When N substituting for S in defect chalcopyrite ZnGa2S4 (1 out of 20) is calculated with DFT-PBEsol, the substitution energy is 2.64 eV. When Hf5Zr2NbN8 in Pm is calculated with PET-OMAD-S (machine-learned potential), the energy of formation is -1.86 eV per atom.